{"formula": "H2S on an a-InGaZnO4 surface with an OH density of 6.9 nm⁻²", "case": "coverage 0.86 per nm², intact", "xc": "HSE06-D3//r2SCAN+rVV10", "remark": "not checked against measurements; one small patch, and a learned potential made the glass; the surface is metastable, as it has a lower form; at best metastable, as a reacted form is lower in r2SCAN+rVV10", "electronic adsorption energy ΔE_ads, exothermic negative [eV]": -0.63}
{"formula": "clean Ru(0001) surface", "case": "reaction Si(nPr)(OMe)3 → Si(nPr)(OMe)2* + OMe* (Si(nPr)(OMe)3 = trimethoxy(propyl)silane), 1.01 nm² cell", "xc": "RPBE//r2SCAN+rVV10", "remark": "not checked against measurements", "annealed-surface reaction energy, separated reactants to adsorbed products [eV]": 0.44}